Computed values

Within harmonic transition-state theory on r2SCAN+rVV10//rev-vdW-DF2, the CH$_3$CH + O → CH$_3$C + OH reaction with all species adsorbed on Ru(0001) (remark: the same calculation in rev-vdW-DF2 missed its lab check on barriers) is found to have a log10 of the forward rate constant in s⁻¹ (200 °C, per site at unit coverages) of -4.8, a log10 of the forward rate constant in s⁻¹ (300 °C, per site at unit coverages) of -1.5, a log10 of the forward rate constant in s⁻¹ (400 °C, per site at unit coverages) of 0.7 and a log10 of the backward rate constant in s⁻¹ (300 °C, per site at unit coverages) of -2.0.

Within harmonic transition-state theory on r2SCAN+rVV10//rev-vdW-DF2, AlH(CH$_3$)$_2$* dissociation to Al(CH$_3$)$_2$* + H* over Cu-precovered (21.9 nm⁻²), Al-terminated θ-CuAl$_2$(001) (periodic surface cell of 1.46 square nanometres) (remark: the same calculation in rev-vdW-DF2 missed its lab check on clean surfaces' barriers; the surface itself rearranges; the layer rearranges into a lower form than its reference; it may split as it lands; the layer has a lower arrangement that the search missed; the barrier may be too high, as the path starts above the reactants' lowest state; counts from the reactant's rearranged layer; the layer is metastable) is found to have a log10 of the forward rate constant in s⁻¹ (200 °C) of 8.7, a log10 of the forward rate constant in s⁻¹ (300 °C) of 9.7 and a log10 of the forward rate constant in s⁻¹ (400 °C) of 10.3.

Within harmonic transition-state theory on r2SCAN+rVV10//rev-vdW-DF2, surface decomposition of CH$_3$C(CH$_2$)(CH$_3$)N* to CH$_3$C(CH$_2$)CH$_3$* + N* on the Si termination of tetragonal-phase MoSi$_2$(112) (remark: the same calculation in rev-vdW-DF2 missed its lab check on barriers; the surface itself rearranges) is found to have a log10 of the forward rate constant in s⁻¹ (200 °C) of 5.2, a log10 of the forward rate constant in s⁻¹ (300 °C) of 6.8, a log10 of the forward rate constant in s⁻¹ (400 °C) of 7.9 and a log10 of the backward rate constant in s⁻¹ (300 °C, per site at unit coverages) of 7.4.

Within harmonic transition-state theory on r2SCAN+rVV10//rev-vdW-DF2, the NH$_3$ + Cl → NH$_2$ + HCl reaction with all species adsorbed on Mo(321) (remark: the same calculation in rev-vdW-DF2 missed its lab check on barriers; the barrier may be too low, as DFT didn't follow the whole path) is found to have a log10 of the forward rate constant in s⁻¹ (200 °C, per site at unit coverages) of -11.2, a log10 of the forward rate constant in s⁻¹ (300 °C, per site at unit coverages) of -7.1, a log10 of the forward rate constant in s⁻¹ (400 °C, per site at unit coverages) of -4.1 and a log10 of the backward rate constant in s⁻¹ (300 °C, per site at unit coverages) of 5.5.

Within harmonic transition-state theory on r2SCAN+rVV10//rev-vdW-DF2, the reaction IrCl(CO)3* + BH2* → Ir(CO)3* + BH2Cl* on Ir(111) (remark: the same calculation in rev-vdW-DF2 missed its lab check on barriers; only an estimate, as no saddle converged; further bonds break past the saddle) is found to have a log10 of the forward rate constant in s⁻¹ (200 °C, per site at unit coverages) of 5.8, a log10 of the forward rate constant in s⁻¹ (300 °C, per site at unit coverages) of 6.9, a log10 of the forward rate constant in s⁻¹ (400 °C, per site at unit coverages) of 7.8 and a log10 of the backward rate constant in s⁻¹ (300 °C, per site at unit coverages) of 8.8.

the reaction Al(CH3CH(CH2)CH3)2(acac)* → Al(CH3CH(CH2)CH3)(acac)* + CH3CH(CH2)CH3* on Al/Co-terminated CoAl(110) (acac: acetylacetonate) was studied in harmonic transition-state theory on RPBE//rev-vdW-DF2 (remark: the program warned about an electronic state; an earlier saddle may be higher; the reactant is unbound in this method, so this means little), where its log10 of the forward rate constant in s⁻¹ (200 °C) equals 1.4, its log10 of the forward rate constant in s⁻¹ (300 °C) equals 3.4 and its log10 of the forward rate constant in s⁻¹ (400 °C) equals 4.8.

Within harmonic transition-state theory on optB88-vdW//rev-vdW-DF2, the reaction N2* → 2 N* on Ru/Si-terminated CsCl-type RuSi(110) (remark: the same calculation in rev-vdW-DF2 missed its lab check on barriers; a much lower path may exist) is found to have a log10 of the forward rate constant in s⁻¹ (200 °C) of -15.2, a log10 of the forward rate constant in s⁻¹ (300 °C) of -10.5, a log10 of the forward rate constant in s⁻¹ (400 °C) of -7.3, a log10 of the backward rate constant in s⁻¹ (300 °C, per site at unit coverages) of -6.1 and a log10 of the reaction probability per collision from the gas (300 °C) of -21.7.

the reaction Al(dmap)* → Al* + dmap* on Al/Ni-terminated NiAl(110) (dmap: 1-dimethylamino-2-propoxide) was studied in harmonic transition-state theory on r2SCAN+rVV10//rev-vdW-DF2 (remark: the same calculation in rev-vdW-DF2 missed its lab check on barriers; DFT didn't follow the whole path), where its log10 of the forward rate constant in s⁻¹ (200 °C) equals -9.2, its log10 of the forward rate constant in s⁻¹ (300 °C) equals -5.4, its log10 of the forward rate constant in s⁻¹ (400 °C) equals -2.8 and its log10 of the backward rate constant in s⁻¹ (300 °C, per site at unit coverages) equals 7.3.

Within harmonic transition-state theory on RPBE//rev-vdW-DF2, the reaction Ti(CH3CH(CH3)O)3(CH3C(CH3)O)* → Ti(CH3CH(CH3)O)3* + CH3C(CH3)O* on Si-terminated C54-TiSi2(111) is found to have a log10 of the forward rate constant in s⁻¹ (200 °C) of 5.5, a log10 of the forward rate constant in s⁻¹ (300 °C) of 6.9, a log10 of the forward rate constant in s⁻¹ (400 °C) of 7.8 and a log10 of the backward rate constant in s⁻¹ (300 °C, per site at unit coverages) of 0.7.

Within harmonic transition-state theory on RPBE//rev-vdW-DF2, the reaction SiHF2* → SiHF* + F* on Rh(211) (remark: only an estimate, as no saddle converged; further bonds break past the saddle) is found to have a log10 of the forward rate constant in s⁻¹ (200 °C) of 3.8, a log10 of the forward rate constant in s⁻¹ (300 °C) of 5.3, a log10 of the forward rate constant in s⁻¹ (400 °C) of 6.4 and a log10 of the backward rate constant in s⁻¹ (300 °C, per site at unit coverages) of 6.7.

Within harmonic transition-state theory on rev-vdW-DF2, the reaction CH3I* → CH3* + I* on Al/Rh-terminated RhAl(110) (remark: this method missed its lab check on barriers) is found to have a log10 of the forward rate constant in s⁻¹ (200 °C) of 6.2, a log10 of the forward rate constant in s⁻¹ (300 °C) of 7.4, a log10 of the forward rate constant in s⁻¹ (400 °C) of 8.2, a log10 of the backward rate constant in s⁻¹ (300 °C, per site at unit coverages) of -3.0 and a log10 of the reaction probability per collision from the gas (300 °C) of -0.4.

the reaction Al(C2H5)Cl* → Al(C2H5)* + Cl* on Al-terminated Al3Ti(110) was studied in harmonic transition-state theory on rev-vdW-DF2 (remark: this method missed its lab check on barriers), where its log10 of the forward rate constant in s⁻¹ (200 °C) equals 10.3, its log10 of the forward rate constant in s⁻¹ (300 °C) equals 10.7, its log10 of the forward rate constant in s⁻¹ (400 °C) equals 11.0 and its log10 of the backward rate constant in s⁻¹ (300 °C, per site at unit coverages) equals 12.5.

cleavage of hydrogen from surface-bound SiH$_2$F, with SiHF and H both staying adsorbed, on NiSi$_2$(111) terminated by silicon was studied in harmonic transition-state theory on RPBE//rev-vdW-DF2, where its log10 of the forward rate constant in s⁻¹ (200 °C) equals 4.8, its log10 of the forward rate constant in s⁻¹ (300 °C) equals 6.1, its log10 of the forward rate constant in s⁻¹ (400 °C) equals 7.0 and its log10 of the backward rate constant in s⁻¹ (300 °C, per site at unit coverages) equals 6.9.

Within harmonic transition-state theory on RPBE//rev-vdW-DF2, bond cleavage in MoOBr$_4$* yielding MoBr$_4$* and O* on the Mo/N-terminated (001) facet of β-phase Mo$_2$N (remark: the path may rise further; a much lower path may exist; only an estimate, as no saddle converged; further bonds break past the saddle) is found to have a log10 of the forward rate constant in s⁻¹ (200 °C) of -6.5, a log10 of the forward rate constant in s⁻¹ (300 °C) of -3.1, a log10 of the forward rate constant in s⁻¹ (400 °C) of -0.8, a log10 of the backward rate constant in s⁻¹ (300 °C, per site at unit coverages) of -4.4 and a log10 of the reaction probability per collision from the gas (300 °C) of 0.0.

Within harmonic transition-state theory on r2SCAN+rVV10//rev-vdW-DF2, the surface reaction CO$_2$_ads → CO_ads + O_ads on single-crystal Ni(111) (remark: the same calculation in rev-vdW-DF2 missed its lab check on barriers) is found to have a log10 of the forward rate constant in s⁻¹ (200 °C) of 8.4, a log10 of the forward rate constant in s⁻¹ (300 °C) of 8.9, a log10 of the forward rate constant in s⁻¹ (400 °C) of 9.1, a log10 of the backward rate constant in s⁻¹ (300 °C, per site at unit coverages) of 0.1 and a log10 of the reaction probability per collision from the gas (300 °C) of -3.2.

Within harmonic transition-state theory on r2SCAN+rVV10//rev-vdW-DF2, SiH* → H* + Si* on Cu(111) (remark: the same calculation in rev-vdW-DF2 missed its lab check on barriers) is found to have a log10 of the forward rate constant in s⁻¹ (200 °C) of 8.5, a log10 of the forward rate constant in s⁻¹ (300 °C) of 9.3, a log10 of the forward rate constant in s⁻¹ (400 °C) of 9.9 and a log10 of the backward rate constant in s⁻¹ (300 °C, per site at unit coverages) of 11.0.

the elementary step CHNH* → CH* + NH* on HfN(100) with mixed Hf/N termination was studied in harmonic transition-state theory on RPBE//rev-vdW-DF2 (remark: the program warned about an electronic state; a much lower path may exist), where its log10 of the forward rate constant in s⁻¹ (200 °C) equals -9.8, its log10 of the forward rate constant in s⁻¹ (300 °C) equals -5.8, its log10 of the forward rate constant in s⁻¹ (400 °C) equals -3.0 and its log10 of the backward rate constant in s⁻¹ (300 °C, per site at unit coverages) equals 2.0.

Within harmonic transition-state theory on r2SCAN+rVV10//rev-vdW-DF2, SiCl$_2$OC(CH$_3$)(CHC(CH$_3$)(O))_ad → acac_ad + SiCl$_2$_ad on RhSi(011) (MnP prototype, Si termination, b < a < c) (acac: acetylacetonate) (remark: the same calculation in rev-vdW-DF2 missed its lab check on barriers; the saddle has no imaginary mode on a rigid slab) is found to have a log10 of the forward rate constant in s⁻¹ (200 °C) of 3.0, a log10 of the forward rate constant in s⁻¹ (300 °C) of 5.0, a log10 of the forward rate constant in s⁻¹ (400 °C) of 6.4 and a log10 of the backward rate constant in s⁻¹ (300 °C, per site at unit coverages) of 8.1.

the reaction NH2N* → NH2* + N* on N/Ti-terminated TiN(100) was studied in harmonic transition-state theory on RPBE//rev-vdW-DF2, where its log10 of the forward rate constant in s⁻¹ (200 °C) equals 0.7, its log10 of the forward rate constant in s⁻¹ (300 °C) equals 2.8, its log10 of the forward rate constant in s⁻¹ (400 °C) equals 4.3 and its log10 of the backward rate constant in s⁻¹ (300 °C, per site at unit coverages) equals -1.5.

the dissociation step COH(ad) → OH(ad) + C(ad) on δ-Ni$_2$Si(100) with nickel termination (unit cell with b < a < c) was studied in harmonic transition-state theory on rev-vdW-DF2 (remark: this method missed its lab check on barriers), where its log10 of the forward rate constant in s⁻¹ (200 °C) equals 1.5, its log10 of the forward rate constant in s⁻¹ (300 °C) equals 3.4, its log10 of the forward rate constant in s⁻¹ (400 °C) equals 4.8 and its log10 of the backward rate constant in s⁻¹ (300 °C, per site at unit coverages) equals 0.3.

Within harmonic transition-state theory on optB88-vdW//rev-vdW-DF2, the reaction Ti(CH3NCH2)(N(CH3)2)3* → Ti(N(CH3)2)3* + CH3NCH2* on Al-terminated γ-TiAl(110) (remark: the same calculation in rev-vdW-DF2 missed its lab check on barriers; a lower path, on which other bonds change too, may exist) is found to have a log10 of the forward rate constant in s⁻¹ (200 °C) of 7.3, a log10 of the forward rate constant in s⁻¹ (300 °C) of 8.5, a log10 of the forward rate constant in s⁻¹ (400 °C) of 9.3 and a log10 of the backward rate constant in s⁻¹ (300 °C, per site at unit coverages) of 0.6.

Within harmonic transition-state theory on rev-vdW-DF2, CO* dissociation to C* and O* on the Al/Ir termination of IrAl(110) (remark: this method missed its lab check on barriers) is found to have a log10 of the forward rate constant in s⁻¹ (200 °C) of -17.1, a log10 of the forward rate constant in s⁻¹ (300 °C) of -12.0, a log10 of the forward rate constant in s⁻¹ (400 °C) of -8.4, a log10 of the backward rate constant in s⁻¹ (300 °C, per site at unit coverages) of 1.8 and a log10 of the reaction probability per collision from the gas (300 °C) of -9.3.